DFT results

1. HfTa₃Mn₂Au₁₈ in I4mm: r²SCAN spin polarisation near the Fermi level -11.16 %, highest spin magnetic moment among all atomic sites 4.585 Bohr magnetons, ΔH_mix relative to Hf₂MnAu₉ (P4/mmm) and Ta₂MnAu₉ (P4/mmm) -4.192 meV per atom
2. Ni₇Si in Fm3̄m, In(Si), 1 in every 4 substituted: r²SCAN (remark: doubtful: the average over energy may be far from the value at the Fermi level itself, and can even change the other way) spin polarisation near the Fermi level -61.43 %
3. CoGaGe in P4/nmm, (001) surface, 10.9 Å film: HSE06 (remark: doubtful) spin polarisation near the Fermi level 95.54 %
4. fluorite-type PtSn₂ in Fm3̄m, Cr(Pt), 1 in every 8 substituted: PBEsol (remark: doubtful) spin polarisation near the Fermi level -5.48 %
5. Co3Si in P63/mmc, Ag substituting for Si, 1 in 6: HSE06 spin polarisation near the Fermi level -18.99 %, total spin magnetic moment of the cell 31.21 Bohr magnetons, highest spin magnetic moment among all atomic sites 1.976 Bohr magnetons
6. Mn6Ga5Al in Cmmm, (010) surface, 5.7 Å film: PBEsol (remark: doubtful) spin polarisation near the Fermi level -4.47 %
7. IrCoPtAl(110) surface in P4mm, 3.9 Å thick film: LDA (remark: doubtful) spin polarisation near the Fermi level -48.55 %
8. HfPd₃ in Pm3̄m, Ti(Hf), 1 in every 8 substituted: PBEsol (remark: doubtful) spin polarisation near the Fermi level 22.71 %, total spin magnetic moment of the cell 0.727 Bohr magnetons, highest spin magnetic moment among all atomic sites 0.514 Bohr magnetons
9. MgRuO₄, (001)-cut slab, thickness ≈ 10 Å, indices referred to the ordered cell, S substituted for the outermost O: r²SCAN spin polarisation near the Fermi level -69.63 %, highest spin magnetic moment among all atomic sites 1.883 Bohr magnetons
10. 6H-BaRuO₃ in P6₃/mmc, Ti(Ru) (site 2 of 2), 1 in every 6 substituted: r²SCAN spin polarisation near the Fermi level -28.95 %, highest spin magnetic moment among all atomic sites 1.479 Bohr magnetons
11. L12 MnPt₃, Si(Pt), 1 in every 24 substituted: HSE06 spin polarisation near the Fermi level 10.72 %, highest spin magnetic moment among all atomic sites 4.327 Bohr magnetons
12. ZrCoNiSn in F4̄3m, Fe(Co), 1 in every 8 substituted: r²SCAN spin polarisation near the Fermi level -52.18 %, total spin magnetic moment of the cell 14.55 Bohr magnetons, highest spin magnetic moment among all atomic sites 2.006 Bohr magnetons